Calculations on aluminum replacing hafnium paired with a vacancy of oxygen at the 180-degree domain wall on (100) in polar orthorhombic (Pca21) Hf0.5Zr0.5O2 (tetragonal distortion pattern reversed, polar layers aligned, cation layers alternating along c, charge state +1, defect pair at (0, 0, 0) and (0.25, -0.25, 0.25) in the nonpolar parent cell, 3-fold coordinated O site, wall area 51 Å² per pair) with r2SCAN+rVV10 (remark: the defect changes its form as the wall passes) yield a shortest bond of Al (at its best place at the wall) of 1.83 Å, a Bader charge of Al (at its best place at the wall) of 2.59 e, a shortest bond of Al (in its preferred domain) of 1.81 Å and a Bader charge of Al (in its preferred domain) of 2.59 e. Calculations on aluminum replacing hafnium paired with a vacancy of oxygen at the 180-degree domain wall on (010) in polar orthorhombic (Pca21) HfO2 (tetragonal mode flipped at the wall with zero polar-layer shift (local Pbca stacking), total defect charge +1, sites (0, 0, 0) and (-0.25, -0.25, -0.25) of the nonpolar prototype cell, 3-fold O site, areal pair density 1/(53 Å²)) with r2SCAN+rVV10 (remark: the defect changes its form as the wall passes) yield a shortest bond of Al (at its best place at the wall) of 1.83 Å, a Bader charge of Al (at its best place at the wall) of 2.59 e, a shortest bond of Al (in its preferred domain) of 1.83 Å and a Bader charge of Al (in its preferred domain) of 2.59 e.